{"formula": "monoclinic ZrO2", "case": "Rh at the Zr position, charge +2, spin 3/2, about C1 symmetry, nucleus: Zr with 7 O at 2.03 to 2.29 Å, 3.8 Å from the atom with the most spin", "xc": "HSE06", "remark": "a lower, rearranged state exists", "site spin magnetisation (Voronoi-cell integration) [electrons]": -0.013, "atomic s spin population ρs (PAW sphere) [electrons]": -0.003, "d-projected spin magnetization within the atom's PAW sphere [electrons]": -0.011}
{"formula": "quartz (SiO2)", "sg": "P3_221, trigonal", "case": "complex formed by Sn at the Si position and S at the O position, charge +3, spin 1/2, about C1 symmetry, nucleus: Si with 4 O at 1.57 to 1.75 Å, 2.95 Å from the atom with the most spin", "xc": "r²SCAN on HSE06 geometries", "site spin magnetisation (Voronoi-cell integration) [electrons]": 0.002}